Within r2SCAN+rVV10 shifted to the HSE06 gap, C<sub>12</sub>H<sub>10</sub>CrO<sub>6</sub> in P2<sub>1</sub>, no. 4 is found to have a refractive index at 589 nm (along c) of 1.86, a refractive index at 589 nm (along b) of 1.89 and a refractive index at 589 nm (perpendicular to the bc plane) of 2.03.
Within r2SCAN+U, CoIrAsO<sub>6</sub> in P-31c, no. 163 is found to have a states at Fermi level with spin-orbit coupling of 0.12 per eV per atom.
cesium lanthanum sulfate in P2<sub>1</sub>/c, no. 14 was studied in r2SCAN meta-GGA, where its electrons per atom (filled shells, S 3p) equals 1.2, its band centre from the valence band top (filled shells, S 3p) equals -5.89 eV, its electrons per atom (filled shells, O 2p) equals 4.8 and its band centre from the valence band top (filled shells, O 2p) equals -2.59 eV.
Within r2SCAN meta-GGA, Sc<sub>4</sub>Pd<sub>2</sub>PtAu in R-3m, no. 166 is found to have a wavelength (dip in reflectance) of 450 nm and a reflectance (dip in reflectance) of 19 %.